Calculated properties

[HSE06 hybrid DFT] wurtzite gallium nitride in P6_3mc, Ca(Ga)–Be(Ga) pair, charge -1, spin 1/2, about C1 symmetry, nucleus: Ca with 4 N at 2.20 to 2.25 Å, part of the defect, 2.25 Å from the atom with the most spin: quadrupole coupling constant e²qQ/h of ⁴³Ca = -2.47 MHz, EFG asymmetry parameter η = 0.31, site spin magnetisation (Voronoi-cell integration) = 0.047 electrons, s contribution to the site's PAW-sphere spin magnetisation = 0.009 electrons, PAW-sphere p spin population of the atom = 0.011 electrons, atomic d spin population ρd (PAW sphere) = 0.029 electrons